First-principles data

When LaAgGa6 intermetallic (space group P4/mmm) is calculated with DFT-r2SCAN, the elastic constant (C11) is 108 GPa, the elastic constant (C12) is 62.0 GPa, the elastic constant (C13) is 52.8 GPa, the elastic constant (C33) is 145 GPa, the elastic constant (C44) is 47.2 GPa and the elastic constant (C66) is 31.0 GPa. We ran r²SCAN+rVV10 on Ge2IF3 (space group C2221) and found that its formation energy is -1.7 eV/atom. When Ag2TeS (space group C2) is calculated with DFT-r2SCAN, the unscreened plasma energy of free electrons is 4.18 eV, the least unscreened plasma energy over polarisations is 2.58 eV, the lowest plasmon is 14.98 eV, the plasmonic quality −ε1/ε2 at 633 nm is 0.20, the sunlight absorbed by an opaque piece is 46 % and the daylight through a 10 nm film is 43 %. When Ca2Al2Sn2O9 (calcium aluminum tin oxide) (space group Pbcn) is calculated with DFT-r2SCAN, the hole mass (along a) is 3.8 m_e, the hole mass (along b) is 6.0 m_e and the hole mass (along c) is 13 m_e. When C11H12ClFN2O2 (space group P-1) is calculated with r²SCAN+rVV10, the distance to the next valence band is 0.04 eV. When La2Ni3AuGe4 (lanthanum nickel gold germanide) (space group P-4m2) is calculated with DFT-r2SCAN, the elastic constant (C11) is 197 GPa, the elastic constant (C12) is 57.0 GPa, the elastic constant (C13) is 92.9 GPa, the elastic constant (C33) is 185 GPa, the elastic constant (C44) is 67.9 GPa and the elastic constant (C66) is 37.7 GPa. We ran DFT-r2SCAN on Cu6Y2Sr2Ba2O13 (space group Fmm2) and found that its log moment slope with log volume is 1.80 and its hydrostatic bulk modulus is 108 GPa. We ran r²SCAN+rVV10 on CaCuBi intermetallic (space group F-43m) and found that its formation energy is -0.6 eV/atom. When Mg6RhSb2 (space group P-62m) is calculated with DFT-r2SCAN, the resistivity times mean free path along worst axis is 19.2 ×10⁻¹⁶ Ω m². When MnInF4 (manganese indium fluoride) (space group P-1) is calculated with r²SCAN+U, the energy above hull is 54 meV/atom and the density is 5.35 g/cm³. When the 193Ir Mössbauer parameters of ScTiIrCu intermetallic (space group F-43m) is calculated with DFT-r2SCAN, the isomer shift against Ir metal (Ir) is 2.29 mm/s and the quadrupole splitting (Ir) is 0.00 mm/s. When NdRuSi (neodymium ruthenium silicide) (space group P4/nmm) is calculated with DFT-r2SCAN, the states at the Fermi level per eV per atom of its element (Nd 5d) is 1.04, the states at the Fermi level per eV per atom of its element (Ru 4d) is 0.53 and the states at the Fermi level per eV per atom of its element (Si 3p) is 0.29. When Sr2Ag3Zn2 intermetallic (space group C2/m) is calculated with DFT-r2SCAN, the nearest neighbours (Ag–Zn) is 2.69 Å and the nearest neighbours (Sr–Zn) is 3.20 Å. We ran DFT-r2SCAN on Co3Ni intermetallic (space group C2/m) and found that its shear modulus is 77.0 GPa, its Young's modulus is 207 GPa, its Poisson ratio is 0.34, its density is 9.15 g/cm³, its hydrostatic bulk modulus is 218 GPa and its universal anisotropy index is 3.9. When ScGaSn (space group Cmcm) is calculated with DFT-r2SCAN, the nearest neighbours (Ga–Ga) is 2.92 Å and the nearest neighbours (Sc–Sn) is 2.93 Å. When strontium gallate (SrGa2O4) (space group I-42d) is calculated with DFT-r2SCAN, the electron mass (in the ab plane) is 0.37 m_e and the electron mass (along c) is 0.34 m_e. We ran r²SCAN+rVV10 on GeH3SBr3 (space group Pc) and found that its quadrupole coupling size (S) is 21.4 MHz and its highest NQR line (S) is 10.8 MHz. We ran r²SCAN+rVV10 on Ag2CdPdCl6 (silver cadmium palladium chloride) (space group P1) and found that its distance to the next valence band is 0.14 eV. When Ti2NiZn intermetallic (space group P4mm) is calculated with DFT-r2SCAN, the reflectance (450 nm) is 50 %, the reflectance (550 nm) is 60 %, the reflectance (633 nm) is 55 % and the reflectance (650 nm) is 56 %. We ran r²SCAN with spin–orbit coupling on BaPtS3 (barium platinum sulfide) (space group P63/mmc) and found that its valence spin splitting is 0.00 meV, its valence spin splitting coefficient α is 0.00 eV Å, its conduction spin splitting is 0.00 meV and its conduction spin splitting coefficient α is 0.00 eV Å. We ran DFT-r2SCAN on TlAlP2S7 (space group C2) and found that its electron density of states mass is 0.97 m_e, its effective density of conduction states at 300 K is 2.4e+19 per cm³, its distance to the next conduction band is 0.38 eV, its hole mass is 1.7 m_e, its hole density of states mass is 2.2 m_e and its effective density of valence states at 300 K is 8.1e+19 per cm³. When UO2Br2·3H2O (space group P21/c) is calculated with r²SCAN with spin–orbit coupling, the valence spin splitting is 0.00 meV, the valence spin splitting coefficient α is 0.00 eV Å, the conduction spin splitting is 0.00 meV and the conduction spin splitting coefficient α is 0.00 eV Å. We ran r²SCAN+rVV10 shifted to the HSE06 gap on Cs3ScSb2 (cesium scandium antimonide) (space group Ibam) and found that its refractive index at 589 nm (along a) is 3.36, its refractive index at 589 nm (along b) is 3.34 and its refractive index at 589 nm (along c) is 3.13. When calcium ruthenium trioxide (CaRuO3) (space group Pnma) is calculated with DFT-r2SCAN, the interband ε2 (0.5 eV) is 23, the interband ε2 (0.75 eV) is 7.0, the interband ε2 (1 eV) is 3.2, the interband ε2 (1.25 eV) is 1.3, the interband ε2 (1.5 eV) is 0.63 and the interband ε2 (2 eV) is 1.5.